{"formula": "trigonal AlGeHSr", "sg": "#156", "case": "neutral Sr vacancy, simulation box of 36 atoms", "xc": "r2SCAN meta-GGA", "avg. 1NN radial relaxation around the defect (+ outward, − inward) [Å]": 0.010, "maximum atomic displacement in the host lattice [Å]": 0.137}